Computed values

With DFT (r2SCAN), we obtain for Ir2YSi in I41/amd (remark: metallic, and in good metals electrons carry most of the heat) a Pugh ratio (K/G) of 2.59, a longitudinal speed of sound of 4.95 km s⁻¹, a shear wave velocity of 2.50 km s⁻¹, a mean acoustic wave velocity of 2.80 km s⁻¹, a Debye temperature θ_D of 319 K and a minimum lattice thermal conductivity of 0.81 W m-1 K-1.
With DFT (r2SCAN), we obtain for Y10Ge3As3 in P-62m an ε_2^inter(3 eV) of 13 and an ε_2^inter(5 eV) of 11.
Calculations on SnPd6Ti in P4/mmm with DFT (r2SCAN) yield a DOS at the Fermi level (SOC included) of 0.23 per eV per atom.
With r2SCAN+rVV10, we obtain for BaSe2F10 in C2/c a single-crystal elastic constant C44 of 22.6 GPa, a single-crystal elastic constant C55 of 13.8 GPa, a single-crystal elastic constant C66 of 10.4 GPa, a single-crystal elastic constant C15 of -1.3 GPa, a single-crystal elastic constant C25 of -0.7 GPa and a single-crystal elastic constant C35 of 1.0 GPa.
Calculations on CrRu3Al2 in Cmmm with DFT (r2SCAN) yield a μ_0M_s of 0.16 T and a spin polarization of the density of states at the Fermi level of 50 %.
With r2SCAN+rVV10, we obtain for ordered Ba0.5Sr0.5Sb2 in Pm a single-crystal elastic constant C46 of 3.3 GPa.
With DFT (r2SCAN), we obtain for CaRuIrAs2 in I-4m2 (remark: metallic, and in good metals electrons carry most of the heat) a Pugh ratio (K/G) of 3.54, a longitudinal speed of sound of 3.70 km s⁻¹, a shear wave velocity of 1.68 km s⁻¹, a mean acoustic wave velocity of 1.89 km s⁻¹, a Debye temperature θ_D of 212 K and a minimum lattice thermal conductivity of 0.56 W m-1 K-1.
With r2SCAN+U, we obtain for Rb2MnCl2F4 in I4/mmm an average Rb Bader charge of 0.91 e, an average Mn Bader charge of 2.06 e, an average Cl Bader charge of -0.55 e and an average F Bader charge of -0.69 e.
Calculations on In3Pt2Ti2Y in Amm2 with DFT (r2SCAN) yield a ρλ figure of merit along the worst transport axis of 53.8 ×10⁻¹⁶ Ω m².
With DFT (r2SCAN), we obtain for LaAm3N4 in Cmmm an ε_1 at 633 nm of 5.4 and an ε_2 at 633 nm of 6.3.
With r2SCAN + SOC, we obtain for PdRbF5 in Imma a valence-band spin splitting of 0.00 meV, a spin-splitting parameter α of the valence band of 0.00 eV Å, a conduction band spin-splitting energy of 0.00 meV and a coefficient α of the linear-in-k spin splitting in the conduction band of 0.00 eV Å.
Calculations on Be2HgRb2Br6 in P-1 with r2SCAN+rVV10 yield a volume of 32 Å^3/atom.
With r2SCAN+rVV10, we obtain for Tl3HCl4 in Pmn21 an average Tl Bader charge of 0.72 e, an average H Bader charge of 0.42 e and an average Cl Bader charge of -0.65 e.
With hybrid DFT (HSE06), we obtain for Ga5AgS8 in P-42m a computed E_g^dir of 2.58 eV and a computed E_g^SOC of 2.31 eV.
With DFT (r2SCAN), we obtain for BaPd4Si4 in I4/m an ε_2^inter(3 eV) of 17 and an ε_2^inter(5 eV) of 7.0.
Calculations on PtMgTeO6 in P42nm with hybrid DFT (HSE06) yield a computed energy band gap of 2.4 eV.